| formula | space group | method | result |
|---|---|---|---|
| TmZn₁₂ | I4/mmm, tetragonal | r²SCAN | wavelength of the reflectance dip 660 nm; reflectivity at the dip wavelength 60 % |
| Zr₈C₃P₂N₃ | P-3m1, trigonal | r²SCAN | formation energy -1.45 eV/atom |
| K4Zn2GeSi | Amm2 | r²SCAN | formation energy -0.15 eV/atom |
| V₁₃Mo₂ | P-1, triclinic | r²SCAN | C44 65.1 GPa; C55 58.4 GPa; C66 50.9 GPa; C14 -12.0 GPa; C15 20.5 GPa; C16 0.6 GPa |
| Ag₂NiPdF₆ | P-1, triclinic | r2SCAN+U | opposite-spin valence band edge below the VBM 0.00 eV; fully spin-polarised energy range at the bottom of the conduction band 0.07 eV |
| Ba2GaAsN | P21/m | r2SCAN+rVV10 | electric field gradient Vzz at Ga -9.72 ×10²¹ V/m²; asymmetry parameter of the electric field gradient at Ga 0.29; magnitude of the Ga quadrupole coupling constant 40.2 MHz; highest-frequency Ga NQR line 20.4 MHz; electric field gradient Vzz at As -11.5 ×10²¹ V/m²; asymmetry parameter of the electric field gradient at As 0.93 |
| HfMoMn₄ | F-43m, cubic | r²SCAN | bandgap calculated with spin–orbit coupling (SOC) 0.00 eV |
| Ta3Mo2 | R-3m | r²SCAN | DOS at the Fermi level (SOC included) 0.73 per eV per atom |
| RbKAu2S2 | Amm2 | r2SCAN+rVV10 | formation energy -0.84 eV/atom |
| CaRe2O8 | P-3m1 | r2SCAN+rVV10 | energy offset between the first and second valence bands 0.00 eV |
| CuInGaO₄ | R3m, rhombohedral | r2SCAN+U | magnetisation μ0M 0.14 T |
| BiCu₆Se₆ | Pnma, orthorhombic | r²SCAN | mean net atomic charge of Bi from Bader analysis 1.06 e; mean net atomic charge of Cu from Bader analysis 0.41 e; mean net atomic charge of Se from Bader analysis -0.59 e |